Simulation summary

1. orthorhombic Co3Ni (Pmmn, orthorhombic): PBEsol (remark: without LO-TO splitting) highest Γ-point phonon frequency 309 1/cm
2. hexagonal TaSe2 (P-6m2, hexagonal), Ru_Ta center (site 1 of 3), 1/16 substitution: HSE12s (remark: doubtful: the cells may differ in a second way, such as a distortion that only some of them made, so their differences needn't come from the stated change) near-Fermi-level density of states (DOS, window half-width ≈ 0.4 eV) 0.391 states/eV per atom
3. cubic MnNi2Zn(110) surface (Fm-3m, cubic), 8.0 Å thick film: PBEsol calculated bandgap 0.0 eV
4. CoPd3PtNi4 (Fmm2): HSE06 (remark: doubtful: it includes the strain energy of another functional's geometry) ΔHf -0.3 eV/atom